DFT results

## BaCu3V2O8(OH)2 [C2/m]
r²SCAN results
shortest O–H bond length: 1.01 Å
shortest V–O bond length: 1.68 Å
shortest Cu–O bond length: 1.88 Å
shortest Ba–O bond length: 2.71 Å